BEEF-vdW, on RPBE's structures gives the (0001) surface of V2AlC MAX phase [P63/mmc] (slab: large) an adsorption energy ΔE$_{ads}$ of CO calculated with the BEEF-vdW functional of -2.43 eV.
BEEF-vdW, on RPBE's structures predicts that a (001)-oriented surface of TiV$_2$ [No. 139] has an adsorption energy ΔE$_{ads}$ of CO calculated with the BEEF-vdW functional of -3.38 eV.
BEEF-vdW, on RPBE's structures gives a (110)-oriented surface of NbPd$_2$ [No. 71] (slab: large) an adsorption energy ΔE$_{ads}$ of CO calculated with the BEEF-vdW functional of -1.52 eV.
BEEF-vdW, on RPBE's structures predicts that the (001) surface of Ca2Rh3As3 [Immm] has an adsorption energy ΔE$_{ads}$ of CO calculated with the BEEF-vdW functional of -0.81 eV.